| formula | space group | case | functional | theoretical Eg after Li filling [eV] |
|---|---|---|---|---|
| Nb2O3 | R-3 | element: Li | DFT-r2SCAN | 0.00 |
| O₄V₃ | I4/mmm | - | DFT-r2SCAN | 0.20 |
| Li₃NbO₄ | C2/m | element: Li | DFT-r2SCAN | 0.88 |